DFT-r2SCAN run on CaLaPd4 (F-43m) finished: reflectance at 450 nm = 46 %, reflectance at 550 nm = 48 %, reflectance at 633 nm = 63 %, reflectance at 650 nm = 65 %
DFT-r2SCAN run on tetragonal intermetallic BaSrLa2 (#99) finished: real relative permittivity (n² − k²) at 633 nm = -9.9, ε2 at 633 nm = 14
DFT-r2SCAN run on tetragonal Pd7InP2Te2 (#139) finished: maximum ρλ over the transport axes = 67.0 ×10⁻¹⁶ Ω m²
r2SCAN+rVV10 run on monoclinic C7H7NO4S (#14) finished: avg. Bader charge (C) = -0.02 e, avg. Bader charge (H) = 0.12 e, avg. Bader charge (O) = -0.93 e, avg. Bader charge (N) = 0.37 e, avg. Bader charge (S) = 2.64 e
r2SCAN+U run on Tutton salt Cs2Mn(SO4)2·6H2O finished: bulk modulus divided by modulus of rigidity = 2.88, P-wave velocity VP = 3.65 km/s, vt = 1.78 km/s, average sound velocity = 2.00 km/s, θD = 260 K, minimum lattice thermal conductivity κ_min = 0.77 W m⁻¹ K⁻¹
DFT-r2SCAN run on rhombohedral intermetallic Sc2Rh4GaSn (#166) finished: Vzz at the Sc nucleus = 0.19 ×10²¹ V/m², asymmetry parameter of the electric field gradient at Sc = 0.00, abs(CQ) for Sc = 1.04 MHz, highest Sc NQR frequency = 0.222 MHz, Vzz at the Ga nucleus = -1.17 ×10²¹ V/m², asymmetry parameter of the electric field gradient at Ga = 0.00
DFT-r2SCAN run on orthorhombic intermetallic ScMgPt (#62) finished: ε″ (interband, 3 eV) = 7.6, ε″ (interband, 5 eV) = 6.6
DFT-r2SCAN run on monoclinic intermetallic MgCu2Au2 (#12) finished: density of electronic states at εF = 0.27 per eV per atom